Simulation summary

* F on O's site in amorphous Ga-Zn oxide (Ga:Zn = 1:2), at an O site originally bonded to Ga at 1.83 Å, Ga at 1.85 Å, Zn at 1.99 Å: DFT-r2SCAN (remark: a learned potential made the glass; not checked against measurements; one site in one model; includes a lasting rearrangement of the glass) Fermi level, counted upwards from the conduction band minimum, at which the ion takes two electrons and parts into a neutral O vacancy and a distant ion (charge +1) 0.58 eV
* hydroxylated α-Al2O3(0001), with 15.3 bridging OH per nm², band of the C-C stretch of CH3 bonded to C (mixed with the rock of CH3 bonded to C; one mode per cell) at the reacting site after the step O-H* + Ru(EtCp)2 → O-Ru(EtCp)* + EtCpH, 1.4 nm² cell: rev-vdW-DF2 (remark: the product may have lower forms) mean length of the stretching bonds 1.529 Å
* ScF3(100) slab at its fivefold-coordinated site, top Sc atom (originally bonded to 5 F) carrying 1 NMe3, 1.62 nm² surface cell: r2SCAN+rVV10 (remark: includes a rearrangement of the surface) Bader charge of the Sc atom 2.26 e, total Bader charge of the ligands 0.13 e, outward displacement of the Sc atom 0.19 Å, length of the Sc atom's shortest bond to the surface 2.01 Å, number of the Sc atom's remaining bonds to the surface 5
* second transition state in the aqueous cleavage of the Si-O bond of Si(CH3)2(OH)-OH (a cluster model of a low-k organosilicate) by water, 3 further explicit waters, in pure water, associative path; at this point: H transfer: B3LYP-D4/C-PCM Si-O distance (bond to the leaving group) 1.789 Å, magnitude of the imaginary frequency 539 cm-1
* C-type Y2O3, nitrogen–silicon complex (N_O–Si_Y), charge +3, spin 1/2, on the Y site with 6 O at a mean 2.28 Å, about C1 symmetry, nucleus: O with 4 Y at 2.22 to 2.35 Å, 3.12 Å from the atom with the most spin: PBEsol on HSE06 geometries isotropic ¹⁷O hyperfine coupling a -1.48 MHz, axial ¹⁷O hyperfine coupling b (A∥ = a + 2b) -1.71 MHz, quadrupole coupling eQVzz/h of ¹⁷O 0.56 MHz, net spin on the atom (in its Voronoi cell) 0.009 electrons
* monoclinic Ga2O3, strontium on the gallium site, charge 0, spin 1/2, on the Ga site with 6 O at a mean 2.00 Å, about C1 symmetry, nucleus: Ga with 6 O at 1.93 to 2.09 Å, 2.09 Å from the atom with the most spin: PBEsol on HSE06 geometries (remark: a lower, rearranged state exists; the isotropic part lacks core polarization) isotropic ⁶⁹Ga hyperfine coupling a -26.0 MHz, axial ⁶⁹Ga hyperfine coupling b (A∥ = a + 2b) 0.45 MHz
* surface reaction BH3(ads) + Cl(ads) → BH2(ads) + HCl(ads) on Ru(0001) bearing 5.9 preadsorbed Cl per nm², surface cell area 1.02 nm²: r2SCAN+rVV10//rev-vdW-DF2 (remark: not checked against measurements) reaction energy (each species adsorbed separately) 0.72 eV
* niobium nitride (Nb4N3) (space group I4/mmm, no. 139), osmium on the niobium site, most stable of the symmetry-inequivalent sites: DFT-r2SCAN (remark: not checked against measurements) solution energy (against bulk Os and bulk Nb) 3.07 eV